DFT results

Cu(111) with 1.1 H per nm² on its terrace, etch step *Cu + *H → CuH(g) (the Cu is an adatom, and takes H from the terrace), 0.88 nm² cell
functional: r2SCAN+rVV10
interatomic Cu-H distance in the activated complex (bond made by the reaction): 1.98 angstrom
length of the shortest of 3 scissile Cu-H bonds in the transition-state geometry: 1.78 angstrom
Cu–H separation at the saddle point (longest of 3 bonds broken in the reaction): 1.80 angstrom
ν_imag of the transition state (lower bound): 36 cm-1